- magnesium zinc oxide MgZnO2 in R-3m, rhombohedral, (11-20) facet, film 7.5 angstroms in thickness: r²SCAN mean distance to the nearest neighbour 2.036 Å, distance between the film's outermost nuclei 5.906 Å, shortest distance between two atoms 1.983 Å
- WMoGe2Si2 in Cmmm, (010) surface, 12.1 Å film: PBE mean distance to the nearest neighbour 2.593 Å, distance between the film's outermost nuclei 11.30 Å, shortest distance between two atoms 2.420 Å
- Bi4Sb2Te9 in C2/m, monoclinic, nanosheet, number of layers: 2: PBE+D3(BJ) mean distance to the nearest neighbour 3.057 Å, height between the outermost atoms 17.78 Å, mean spacing of the layers 10.15 Å
- tin platinum selenide SnPt2Se6 in C2/m, monoclinic, nanosheet, 1L: PBE+D3(BJ) mean distance to the nearest neighbour 2.538 Å, height between the outermost atoms 3.055 Å, lattice constant a 3.749 Å, lattice constant b 19.37 Å